Ga4Cu4SeSTe6 (Pm, No. 6) / BEEF-vdW / density of states within about 0.4 eV of the Fermi level 0.429 states/eV per atom
Ag2MgTeSe4 (Imma, No. 74), +1% (010) biaxial strain / DFT-PBEsol (remark: doubtful: the k-mesh, or the interpolation on it, may be too coarse) / density of states within about 0.4 eV of the Fermi level 0.341 states/eV per atom